Simulation summary

* cubic Sc2O3, Se_O, chemical potentials referenced to the elemental phases: r²SCAN with HSE06 band edges (remark: not checked against measurements) E_form (E_F at midgap) 6.24 eV, equilibrium charge state for a mid-gap Fermi level 0.00 e
* A-type La2O3, nearest-neighbor N_O–H_i pair, charge -1, spin 1/2, on the O site with 6 La at a mean 2.73 Å, about C3v symmetry, nucleus: La with 7 O at 2.30 to 2.78 Å, 4.6 Å from the atom with the most spin, mean of 3 alike: HSE06 (remark: hardly checked against measurements for such a metal; this charge is never the stable one; the orbital term is left out, and may be large; the isotropic part lacks core polarization) principal ¹³⁹La hyperfine coupling of smallest magnitude 16.0 MHz, middle eigenvalue of the ¹³⁹La hyperfine interaction tensor (ordered by absolute value) 16.7 MHz, largest-magnitude principal value of the ¹³⁹La hyperfine tensor 17.0 MHz
* Ni(iPr-amd)2 adsorbed on Ni/Si-terminated NiSi(010) (axes b < a < c), iPr-amd: N,N'-diisopropylacetamidinate: rev-vdW-DF2 (remark: this method missed its lab check on binding energies; the surface itself rearranges) free energy of adsorption with harmonic vibrational contributions at 200 °C and 10 Pa -1.90 eV, free energy of adsorption with harmonic vibrational contributions at 300 °C and 10 Pa -1.53 eV, free energy of adsorption with harmonic vibrational contributions at 400 °C and 10 Pa -1.17 eV
* amorphous silicon nitride with excess silicon and 13 at.% incorporated H (SiN:H, simulated as Si52N56H16), reaction Si-H + H2 → Si-H + H2 of one molecule with one Si-H bond, at one 1.49 Å bond picked as typical, with the attacked Si bonded to 1 H, 1 N and 2 Si, and the leaving H to 1 Si, with the molecule beside it, before it reacts: r²SCAN+rVV10 (remark: the glass is a bond-switching model) attacked-Si Bader charge 1.42 e, leaving H Bader charge -0.66 e, Bader charge on the attacking H atom of the molecule 0.00 e, QTAIM charge of the transferred H atom -0.03 e
* amorphous InGaZnO4, O atom (bonded to 2 In and 1 Ga; 2.88 Å from the defect) at an O vacancy with one H 3.5 Å away (charge -1; as H on metal; the missing O was bonded to 3 In and 1 Ga; the metals nearest to the vacant site are In at 1.6 Å, In at 1.8 Å, In at 2.2 Å, Zn at 3.5 Å and Ga at 3.6 Å): HSE06 on r²SCAN geometries (remark: such values missed their lab check; a learned potential made the glass; metals trap two of the electrons, and in HSE06 such forms are almost never as stable as charge +1) ¹⁷O quadrupolar coupling constant C_Q 4.34 MHz
* Ru(0001) surface with a 1/4 ML p(2×2) oxygen adlayer in hcp hollow sites, surface Ru atom (bonded to H and 9 Ru, and to Si of the adsorbate; 1.2 Å below the adsorbate-free surface's top heavy atom) beside intact adsorbed SiH2(NEt2)2, surface coverage 0.57 nm⁻²: r²SCAN+rVV10 (remark: partly dissociated, with a bond stretched by over 18%; at best metastable, as a reacted form is lower; a bond of the surface opens) r(Ru-H) 1.67 Å, length of the shortest ruthenium–ruthenium bond 2.59 Å, largest bond length d(Ru–Ru) 2.76 Å, ruthenium–silicon bond distance to the adsorbate 2.31 Å
* zinc-blende GaP (F-43m), nearest-neighbor Si_Ga–H_i pair, charge +1, spin 1/2, about C3v symmetry, nucleus: H with 1 P at 1.62 Å and 1 Si at 1.63 Å, part of the defect, 1.62 Å from the atom with the most spin: PBEsol on HSE06 geometries (remark: this charge is never the stable one) isotropic hyperfine constant a of the ¹H nucleus -23.4 MHz, ¹H anisotropic hyperfine constant b (A∥ = a + 2b) 22.6 MHz, ∫(ρ↑ − ρ↓) dV over the atom's Voronoi cell 0.140 electrons
* Pt(111) without adsorbates, recoil ejection of Pt from the surface, outermost Pt, 9-fold Pt-Pt bonded to the surface, knocked at 25° to the outward normal with a random open azimuth, 10.52 eV recoil, single trajectory, 0.80 nm² slab cell, 0 K: r²SCAN molecular dynamics restoring force on the platinum atom at t = 163.2 fs 1.70 eV/Å, restoring force on the platinum atom at t = 206.59 fs 0.92 eV/Å, restoring force on the platinum atom at t = 263.84 fs 0.38 eV/Å
* uncovered (111) face of copper, C atom (bonded to H and 2 C; one of 5 alike) of intact adsorbed PhSH, surface coverage 1.14 nm⁻²: r²SCAN ΔSCF on r²SCAN+rVV10 geometries (remark: not checked against measurements) core-level C 1s binding-energy shift (relative to C bonded to H and 2 C in gaseous PhSH, a mean over 5 such atoms, after adding the adsorbate-free surface's work function) -0.84 eV, initial-state part of the C 1s shift (relative to C bonded to H and 2 C in gaseous PhSH, a mean over 5 such atoms, after adding the adsorbate-free surface's work function) 1.44 eV, final-state (screening) part of the C 1s shift (relative to C bonded to H and 2 C in gaseous PhSH, a mean over 5 such atoms, after adding the adsorbate-free surface's work function) -2.28 eV
* a-InGaZnO (In:Ga:Zn = 10:1:1), O atom (bonded to 3 In and 1 Zn at 1.90 to 2.37 Å), quenched structure 6, no defects: r²SCAN with semicore states (remark: such values missed their lab check; a learned potential made the glass) ¹⁷O quadrupolar coupling constant C_Q -2.10 MHz
* Mo(110) without adsorbates, one impact of a neutral 25 eV He atom, normally incident on a substrate at 0 K, aimed 0.1 Å off the outermost molybdenum atom, along a line 0.10 Å from top-layer molybdenum and 1.47 Å from molybdenum 2.1 Å beneath the top, when the projectile experiences its largest force: r²SCAN+rVV10 on r²SCAN geometries (remark: not checked against measurements; one trajectory, not a mean) potential energy relative to the slab at rest and the projectile at infinity 23.84 eV
* monoclinic ZrO2, nearest-neighbor Ca_Zr–Ti_Zr pair, charge -1, spin 1/2, about C1 symmetry, nucleus: Zr with 7 O at 1.99 to 2.35 Å, 2.19 Å from the atom with the most spin: HSE06 (remark: this charge is never the stable one) ⁹¹Zr quadrupole coupling constant C_Q -39.7 MHz, quadrupolar asymmetry parameter η_Q 0.37, ∫(ρ↑ − ρ↓) dV over the atom's Voronoi cell -0.016 electrons, s-orbital spin population in the atom's PAW sphere -0.003 electrons, site-projected net spin of p character (PAW sphere) -0.001 electrons, integrated d spin density inside the atomic PAW sphere -0.012 electrons